DFT results

According to DFT (r2SCAN), the Mössbauer hyperfine parameters of 197Au in orthorhombic Fe₃AuO (Cmcm, no. 63) has a quadrupolar splitting for Au of -0.55 mm/s, a Vzz(Au) of -5.08 ×10²¹ V/m² and an electric field gradient asymmetry η at the gold nucleus of 0.38.
According to r2SCAN+rVV10 with HSE06 band edges, In(101) on SiO2(111) (α-cristobalite structure) has an electron Schottky barrier of 2.25 eV.
According to r2SCAN+rVV10, monoclinic Ni₃FeSe₈ (C2/m, no. 12) has a Vzz(Fe) of -6.14 ×10²¹ V/m² and an electric field gradient asymmetry η at the iron nucleus of 0.82.
At the r2SCAN with spin–orbit coupling level, Ca3W2N6 (I4/mmm) (remark: The undoped crystal's own electrons and holes change the coefficient by 10 μV/K or more up to 10²¹ per cm³ at 300 K, up to 10²¹ at 600 K and up to 10²¹ at 900 K, and the second set's often at heavier doping and lower temperature too. Those values hang on the overlap, and on giving electrons and holes the same relaxation time. r2SCAN can close a real gap. HSE06 gives these bands no gap) shows a Seebeck coefficient along c at zero doping and T = 300 K of -7 μV/K and a Seebeck coefficient along c at zero doping and T = 600 K of -15 μV/K.
According to r2SCAN with HSE06 band edges, Ni on Sc's site in Y3ScO6 (Cmc21) (in the growth that favours it most) has a formation energy at the VBM for charge state +3 of -0.92 eV, a formation energy at the VBM for charge state +2 of -0.86 eV and a formation energy at the VBM for charge state +1 of -0.39 eV.
According to r2SCAN with spin–orbit coupling, tetragonal iron(III) tellurate (Fe₂TeO₆) (P4₂/mnm, no. 136) has a magnetocrystalline anisotropy K of 0.47 MJ/m³ and a magnetocrystalline anisotropy energy of 0.14 meV per magnetic atom.
According to DFT (r2SCAN), the Mössbauer hyperfine parameters of 193Ir in tetragonal SmIrSi₃ (I4mm, no. 107) has a quadrupolar splitting for Ir of -1.55 mm/s, a Vzz(Ir) of -10.1 ×10²¹ V/m² and an electric field gradient asymmetry η at the iridium nucleus of 0.00.
According to r2SCAN+U, cubic strontium nickelate (SrNiO₃) (Pm3̄m, no. 221) has a one-dimensional r.m.s. amplitude of vibration of strontium atoms at 298 K of 0.082 Å, a one-dimensional r.m.s. amplitude of vibration of nickel atoms at 298 K of 0.062 Å and a one-dimensional r.m.s. amplitude of vibration of oxygen atoms at 298 K of 0.120 Å.
At the r2SCAN+rVV10 level, cubic Ba₈SbP₄ (F4̄3m, no. 216) shows a computed minimum direct band gap of 0.72 eV and a computed band-gap energy (incl. SOC) of 0.59 eV.
According to r2SCAN with spin–orbit coupling, monoclinic chromium(III) tantalate (CrTaO₄) (C2/m, no. 12) has a magnetocrystalline anisotropy K of 0.18 MJ/m³ and a magnetocrystalline anisotropy energy of 0.084 meV per magnetic atom.
According to r2SCAN with HSE06 band edges, antisite O on the F sublattice in hexagonal BaGa(BO₃)F₂ (P6₃/m, no. 176) (Δμ at the growth limit of lowest defect ΔHf) has a formation energy at the VBM for charge state +2 of -0.44 eV.
At the r2SCAN+rVV10 level, TaAs(001) deposited on YAg(100) (remark: the work of separation and contact potential missed their lab checks) shows a work of separation W_sep of 2.37 J/m^2 and a shortest nearest-neighbor distance across the interface of 2.69 Å.
At the r2SCAN with HSE06 band edges level, a Cl dopant on an O site in orthorhombic RbOH·H₂O (Cmc2₁, no. 36) (Wyckoff site 4a, (x, y, z) = (0, 0.16, 0.49), atomic chemical potentials minimizing the defect formation energy) shows a defect formation energy E^f for a mid-gap Fermi level of 0.71 eV.
According to r2SCAN with spin–orbit coupling, tetragonal HfV₂Ni₉ (P4/mmm, no. 123) has a magnetocrystalline anisotropy K of 0.15 MJ/m³ and a magnetocrystalline anisotropy energy of 0.066 meV per magnetic atom.
According to r2SCAN+rVV10, Sb(0001)/MoSi₂(101) (molybdenum disilicide type) has a min(W_sep, 2γ_metal) of 0.47 J/m^2.
At the DD-RSH-CAM level, a F vacancy defect in monoclinic Ba₂TiOF₆ (Cc, no. 9) (Wyckoff position 4a (0.32, 0.46, 0.05)) (remark: further charges may be stable) shows a donor ionization energy (1+/0) of 2.64 eV.
At the r2SCAN+rVV10 with HSE06 band edges level, TiO₂(100) (P4₂/mnm)/BiAlO₃(112̄0) shows a barrier height for electrons going from BiAlO₃ to TiO₂ of -0.30 eV.
According to HSE06 with spin–orbit coupling, orthorhombic AgPtAsS₂ (Cmc2₁, no. 36) has an intrinsic carrier conc. (T = 300 K) of 2e+13 cm^-3.
At the DFT (r2SCAN) level, CuHg2BS4 (I-4) shows an unsigned quadrupole coupling constant (QCC) of B of 0.041 MHz and a highest NQR transition frequency for B of 0.021 MHz.
At the DFT (r2SCAN) level, the 197Au Mössbauer spectrum of La8RuAu2 (C2/m) shows a quadrupolar splitting for Au of 1.74 mm/s, a Vzz(Au) of 16.3 ×10²¹ V/m² and an electric field gradient asymmetry η at the gold nucleus of 0.15.
At the DFT (r2SCAN) level, TiCoNiGe (F-43m) (remark: With all its spins parallel, the crystal lies 49 meV per spin above this order in r2SCAN, which is far more than in the model. So its spins don't follow the model, and none of these values can be relied on) shows a Néel point of 123 K, a magnetic transition temperature from mean-field theory (MFT) of 151 K, a Curie–Weiss temperature of 11 K, a magnon bandwidth W of 84 meV and a largest spin-wave velocity of 37 km/s.
At the HSE06 with spin–orbit coupling level, conduction electrons in trigonal Sr₂CaTe₃ (P3̄m1, no. 164) shows a Seebeck coefficient S at T = 600 K and doping concentration 1e+18 cm⁻³ of -567 μV/K, a Seebeck coefficient S at T = 600 K and doping concentration 1e+19 cm⁻³ of -370 μV/K, a Seebeck coefficient S at T = 600 K and doping concentration 1e+20 cm⁻³ of -182 μV/K and a Seebeck coefficient S at T = 600 K and doping concentration 1e+21 cm⁻³ of -55 μV/K.
At the r2SCAN+U+rVV10 shifted to the HSE06 gap level, triclinic Cu₂NiBr₈ (P1̄, no. 2) shows a refractive index in the long-wavelength limit of 2.50, a clamped-ion dielectric permittivity ε(∞) of 6.53, a refractive index at 589 nm of 2.39, a zero-frequency electronic birefringence Δn(0) of 1.265, a double refraction for 589 nm light of 1.385 and a direct absorption onset at α = 1 μm⁻¹ of 1.76 eV.
According to r2SCAN+rVV10 with HSE06 band edges, Ir(100) on top of Pb₂ZrTiO₆(110) [perovskite (100)] (remark: this method failed a lab check: a barrier's change between two metals on one substrate) has an electron Schottky barrier of 1.31 eV.
At the r2SCAN with HSE06 band edges level, a W dopant on a Nb site in monoclinic Sr₄AlNbO₈ (P2₁/c, no. 14) (Δμ at the growth limit of lowest defect ΔHf) shows a formation energy at the VBM for charge state +1 of -3.29 eV, a formation energy at the VBM for charge state 0 of 0.49 eV and a formation energy at the VBM for charge state -1 of 4.71 eV.
At the DFT (r2SCAN) level, the Mössbauer hyperfine parameters of 197Au in tetragonal Ba₂NiAuN (P4/mmm, no. 123) shows a quadrupolar splitting for Au of -0.89 mm/s, a Vzz(Au) of -8.37 ×10²¹ V/m² and an electric field gradient asymmetry η at the gold nucleus of 0.00.
According to DFT (r2SCAN), cubic MgFe₄P₁₂ (Im3̄, no. 204) has a Curie transition temperature of 87 K, a magnetic transition temperature from mean-field theory (MFT) of 96 K, a Curie–Weiss temperature of 96 K, a spin-wave exchange stiffness D of 1010 meV Å² and an exchange stiffness coefficient of 2.8 pJ/m.
At the hybrid DFT (HSE06) level, rhombohedral CeAm₃O₈ (R3̄m, no. 166) shows a computed Eg of 0.82 eV.
At the DFT (r2SCAN) level, monoclinic Ba₃Sr₂Pt₂ (C2/m, no. 12) shows a net magnetization of 0.02 μB/atom.
At the DFT (r2SCAN) level, the 197Au Mössbauer spectrum of MnAuAl (P4/mmm) shows a quadrupolar splitting for Au of -0.41 mm/s, a Vzz(Au) of -3.84 ×10²¹ V/m² and an electric field gradient asymmetry η at the gold nucleus of 0.00.
According to hybrid DFT (HSE06), an interstitial H atom neighboring a Si dopant on an Al site in rhombohedral lanthanum aluminium oxide (remark: Si_Al–H_i(+2) is lower with its parts further apart) has a (2+/0) level relative to the valence band maximum of 4.06 eV and a (2+/0) level's depth below the conduction band minimum of 1.41 eV.
According to r2SCAN with HSE06 band edges, Gd on Bi's site in BiCuOSe (P4/nmm) (in the growth that favours it most) has a formation energy at the VBM for charge state 0 of 0.20 eV.